Compound & Symmetry & System & Theory & Remark & Substitution energy E$_{sub}$ [eV] \\
\hline
TiFePt2 & P4/mmm & Ru substituting for Fe, 1 in 8 & r²SCAN+rVV10 & doubtful & -0.24 \\
CsCl-type CoSi & Pm-3m & Mn substituting for Co, 1 in 16 & r²SCAN+rVV10 & doubtful: it includes the strain energy of another functional's geometry & -0.30 \\
Cu$_{2}$HgS$_{4}$Sn & I$\bar{4}$2m & vanadium-on-Sn substitution, on 1 of 4 sublattice sites & AM05 & doubtful: it includes the strain energy of another functional's geometry & -0.75 \\
MnP-type PdSi & Pnma & Ti-on-Pd substitution (Ti$_{\mathrm{Pd}}$), on 1 of 16 sublattice sites & PBEsol & - & 0.59 \\
AsLa$_{6}$Sb$_{2}$Te$_{3}$ & P$\bar{1}$ & Ba-on-La substitution (Ba$_{\mathrm{La}}$) (next to 2 As, 1 Sb and 3 Te), on 1 of 18 sublattice sites & r²SCAN & - & 0.12 \\
MgTl2SnTe4 & I-42m & Al substituting for Sn, 1 in 4 & r²SCAN-L & doubtful: it includes the strain energy of another functional's geometry & -0.18 \\
Al$_{7}$Rh$_{2}$Ru$_{5}$ & P2/m & Si-on-Al substitution (Si$_{\mathrm{Al}}$) (site 3 of 4), on 1 of 14 sublattice sites & LDA & doubtful: it includes the strain energy of another functional's geometry & -0.40 \\
CGeSi & I$\bar{4}$m2 & Ga-on-Si substitution (Ga$_{\mathrm{Si}}$), on 1 of 10 sublattice sites & r²SCAN+SOC & doubtful: it includes the strain energy of another functional's geometry & -0.45 \\
SrZn$_{2}$ & P6/mmm & Ag-on-Zn substitution (Ag$_{\mathrm{Zn}}$), on 1 of 24 sublattice sites & HSE06 & - & -0.12 \\
BiHf$_{2}$SbTi$_{2}$ & I4mm & Cd-on-Sb substitution (Cd$_{\mathrm{Sb}}$), on 1 of 5 sublattice sites & HSE06 & doubtful: it includes the strain energy of another functional's geometry & 2.37 \\
scheelite-type CaMoO4 & I41/a & V substituting for Ca, 1 in 8 & r²SCAN & - & 4.01 \\
Pd4NiAl5 & P4/mmm & In substituting for Al (site 1 of 3), 1 in 20 & PET-OMat-S (machine-learned potential) & - & 1.06 \\
Co$_{4}$Fe$_{3}$Ni$_{5}$ & P2/m & Pt-on-Ni substitution (Pt$_{\mathrm{Ni}}$) (site 1 of 3), on 1 of 10 sublattice sites & r²SCAN & - & -0.27 \\
Hg$_{2}$SeTe$_{4}$Zn$_{3}$ & Cm & Sb-on-Te substitution (Sb$_{\mathrm{Te}}$) (site 3 of 4), on 1 of 12 sublattice sites & PBEsol & - & 1.15 \\
1T-HfTe$_{2}$ & P$\bar{3}$m1 & Al-on-Hf substitution (Al$_{\mathrm{Hf}}$), on 1 of 9 sublattice sites & HSE06 & doubtful: it includes the strain energy of another functional's geometry & 2.32 \\
MnNa$_{2}$S$_{4}$Ti & P2/m & Ag-on-Mn substitution (Ag$_{\mathrm{Mn}}$), on 1 of 4 sublattice sites & PBEsol & - & 1.51 \\